Computed values

Formula & Symmetry & Theory & Remark & Result & experimental value \\
\hline
ZnO & F-43m, #216 & vdW-DF-cx & - & shear modulus (Hill average) 42.74 GPa; Young's modulus (Hill average) 118.3 GPa; elastic constant C44 66.86 GPa; transverse speed of sound in a polycrystal 2.763 km/s; elastic Debye temperature 405.0 K & ZnO (P63mc): Young's modulus 120 GPa (303 K), transverse speed of sound 2945 m/s (single crystal, thickness shear mode), Debye temperature 416 K; ZnO (hexagonal, P63mc): shear modulus 45 GPa (293 K, polycrystal average from single-crystal data) \\
SiGe & Cm & Tersoff (force field) & - & shear modulus (Hill average) 55.84 GPa; Young's modulus (Hill average) 137.8 GPa & - \\
W$_5$Ge$_3$Si$_7$ & Fmm2, #42 & MACE-MPA-0 (machine-learned potential) & - & shear modulus (Hill average) 172.6 GPa; Young's modulus (Hill average) 423.9 GPa; Poisson's ratio (Hill average) 0.228; longitudinal speed of sound in a polycrystal 6.817 km/s; transverse speed of sound in a polycrystal 4.047 km/s; elastic Debye temperature 553.5 K & - \\
TaNbSb$_2$ & Imm2, #44 & DFT (PBEsol) & doubtful & shear modulus (Hill average) 52.83 GPa; Young's modulus (Hill average) 141.1 GPa; Poisson's ratio (Hill average) 0.335; longitudinal speed of sound in a polycrystal 4.531 km/s; transverse speed of sound in a polycrystal 2.256 km/s; elastic Debye temperature 274.5 K & - \\